bulk diffusion of indium in bcc molybdenum was studied in RPBE (remark: the same calculation in r2SCAN missed its lab check), where its energy of the substitutional In above the most stable state of In there equals 0.00 eV and its energy of the pair of substitutional In and a vacancy on Mo sites above the most stable state of In there equals 2.20 eV.